orthorhombic KSb₃O₄Br₂ (space group Amm2, no. 38) | r2SCAN shifted to the HSE06 gap | static refractive index n(0) 2.25 | optical dielectric constant 5.07 | n(589 nm) 2.37 | static electronic birefringence 0.160 | optical birefringence at 589 nm 0.183 | V-number 13